| compound | case | method | remark | quadrupole coupling C_Q of ¹⁷O [MHz] |
|---|---|---|---|---|
| low-density amorphous InGaZnO$_{4}$ (5.24 g/cm³) | O atom (bonded to 1 In and 2 Ga at 1.81 to 2.23 Å), pristine, quenched model 3 | LAK on r2SCAN geometries | such values missed their lab check; a learned potential made the glass | 4.84 |